crystal  symmetry  case  method  remark  result
Ca5Ir3O12  P-62m  bismuth-on-iridium substitution, 1 in 6  r2SCAN+SOC  -  near-Fermi-level density of states (DOS, window half-width ≈ 0.4 eV) 0.361 states/eV per atom
barium calcium rhodium oxide Ba3CaRh2O9  #164  substitutional Co on the Rh site (CoRh), 1 in 4  r²SCAN  doubtful: the cell isn't fully relaxed  near-Fermi-level density of states (DOS, window half-width ≈ 0.4 eV) 0.308 states/eV per atom; spin polarisation in the vicinity of the Fermi level -85.24 %; total spin moment m_s of the cell 8 μB; maximum local spin moment 1.146 μB
titanium nickel silicide TiNiSi  #189  -  BEEF-vdW  -  near-Fermi-level density of states (DOS, window half-width ≈ 0.4 eV) 0.694 states/eV per atom
hcp Ni  P63/mmc  Mn substituting for Ni, 1 in 36  r²SCAN  -  near-Fermi-level density of states (DOS, window half-width ≈ 0.4 eV) 1.339 states/eV per atom; spin polarisation in the vicinity of the Fermi level -76.95 %; total spin moment m_s of the cell 27.38 μB; maximum local spin moment 3.544 μB
intermetallic Sc3Ni8In  #156  -  r²SCAN  -  near-Fermi-level density of states (DOS, window half-width ≈ 0.4 eV) 0.806 states/eV per atom
Sb3Se2Te2  #12  -  LDA  -  near-Fermi-level density of states (DOS, window half-width ≈ 0.4 eV) 0.382 states/eV per atom; Voigt–Reuss–Hill shear modulus 14.22 GPa; Young's modulus (Voigt–Reuss–Hill average) 37.91 GPa; polycrystalline Poisson's ratio ν (Hill average) 0.333
intermetallic SrY3Zn4  #123  neutral H interstitial (H_i), 32-atom cell  HSE06  -  near-Fermi-level density of states (DOS, window half-width ≈ 0.4 eV) 0.568 states/eV per atom
zirconium zinc antimonide Zr6ZnSb2  #157  -  HSE06  -  near-Fermi-level density of states (DOS, window half-width ≈ 0.4 eV) 0.471 states/eV per atom
NbS5Se3W3  #156  neutral W vacancy (VW) (site 3 of 3), 36-atom cell  r2SCAN+D3(BJ)  -  near-Fermi-level density of states (DOS, window half-width ≈ 0.4 eV) 0.361 states/eV per atom
TaNbRu4Co2  Pmm2  neutral Ru vacancy (site 3 of 4), 32-atom cell  WC  -  near-Fermi-level density of states (DOS, window half-width ≈ 0.4 eV) 1.150 states/eV per atom
intermetallic ZrFeGa  #189  -  PBEsol  -  near-Fermi-level density of states (DOS, window half-width ≈ 0.4 eV) 0.951 states/eV per atom
Ca2CuO3 (dicalcium cuprate)  #71  -  r2SCAN+SOC  -  near-Fermi-level density of states (DOS, window half-width ≈ 0.4 eV) 0.125 states/eV per atom
Zr2CrIr2CuAl2  P-4m2  In substituting for Ir (site 2 of 2), 1 in 8  PBEsol  -  near-Fermi-level density of states (DOS, window half-width ≈ 0.4 eV) 0.526 states/eV per atom; spin polarisation in the vicinity of the Fermi level -29.74 %; total spin moment m_s of the cell 6.038 μB; maximum local spin moment 2.109 μB
NiP2Si  #115  neutral Ni vacancy (VNi), 32-atom cell  r2SCAN+rVV10  -  near-Fermi-level density of states (DOS, window half-width ≈ 0.4 eV) 0.398 states/eV per atom
LaPo4Y3  #221  substitutional Bi on the Po site (BiPo) (next to 2 La and 4 Y), 1 in 16  PBEsol  -  near-Fermi-level density of states (DOS, window half-width ≈ 0.4 eV) 0.702 states/eV per atom
AuCu3-type uranium trialuminide  -  neutral interstitial U (U_i), 32-atom cell  PBEsol  -  near-Fermi-level density of states (DOS, window half-width ≈ 0.4 eV) 1.436 states/eV per atom; total spin moment m_s of the cell 0.009 μB; maximum local spin moment 1.998 μB
MoP (molybdenum phosphide)  #156  substitutional W on the Mo site (WMo), 1 in 18  TM  -  near-Fermi-level density of states (DOS, window half-width ≈ 0.4 eV) 0.412 states/eV per atom
intermetallic SrCaPt2Al6  #38  -  HSE06  -  near-Fermi-level density of states (DOS, window half-width ≈ 0.4 eV) 0.372 states/eV per atom; Voigt–Reuss–Hill shear modulus 36.67 GPa; Young's modulus (Voigt–Reuss–Hill average) 95.64 GPa; highest zone-center phonon frequency of the computed cell 336.4 cm-1; ΔE_mix vs. I4mm SrPtAl3 and I4mm CaPtAl3 1.998 meV atom⁻¹; polycrystalline Poisson's ratio ν (Hill average) 0.304
gold thallium antimonide AuTlSb  #33  neutral Tl vacancy (VTl) (site 2 of 2), 24-atom cell  r²SCAN  -  near-Fermi-level density of states (DOS, window half-width ≈ 0.4 eV) 0.295 states/eV per atom
Ga4PBi2Sb  P-42m  -  HSE06  -  near-Fermi-level density of states (DOS, window half-width ≈ 0.4 eV) 0.033 states/eV per atom
CNbSnV  #164  substitutional Zr on the vanadium site (Zr_V), 1 in 8  r2SCAN+rVV10  -  near-Fermi-level density of states (DOS, window half-width ≈ 0.4 eV) 0.559 states/eV per atom
Pt5S5Se3Te2  #156  neutral S-on-Pt antisite (SPt) (site 3 of 5), 45-atom cell  rVV10  -  near-Fermi-level density of states (DOS, window half-width ≈ 0.4 eV) 0.313 states/eV per atom
intermetallic LaZn4  #63  -  r²SCAN  -  near-Fermi-level density of states (DOS, window half-width ≈ 0.4 eV) 0.547 states/eV per atom
intermetallic Ta2CrFe  #225  neutral Ta vacancy (VTa), 32-atom cell  mTASK  -  near-Fermi-level density of states (DOS, window half-width ≈ 0.4 eV) 0.723 states/eV per atom; spin polarisation in the vicinity of the Fermi level -24.75 %; maximum local spin moment 2.543 μB